DFT results

r2SCAN+rVV10 predicts that the TiNa2Cl6(0001) surface (space group P-31m) has a surface energy of 0.08 J/m2.

r2SCAN+rVV10 predicts that the (102) surface of LiCd2InTe4 (space group I-42m) has a surface energy of 0.41 J/m2.

r2SCAN+rVV10 gives the beta-ThSi2(10-11) surface a surface energy of 1.18 J/m2.

r2SCAN gives the GaCuLa3S7(10-11) surface (space group P6_3) a surface energy of 0.59 J/m2.

r2SCAN+rVV10 gives the AlGeTaN4(001) surface (space group P2_1/m) a surface energy of 0.52 J/m2.

r2SCAN predicts that the Sc3BaN(211) surface (space group Pm-3m) has a surface energy of 0.01 J/m2.

r2SCAN+rVV10 gives the V2CP MAX phase(10-11) surface a surface energy of 2.60 J/m2.

r2SCAN+rVV10 predicts that the Ti3Pb2Ba2O10(001) surface (space group C2) has a surface energy of 0.47 J/m2.

PBE gives the (100) surface of rock-salt ThN (space group Fm-3m) a surface energy of 1.15 J/m2.

r2SCAN predicts that the NaF(10-11) surface (space group P6_3/mmc) (remark: may be polar) has a surface energy of 1.10 J/m2.

r2SCAN+rVV10 predicts that the IrBaLi(101) surface (space group P4/nmm) has a surface energy of 0.55 J/m2.

r2SCAN gives the (211) surface of rock-salt InSe (space group Fm-3m) a surface energy of 0.17 J/m2.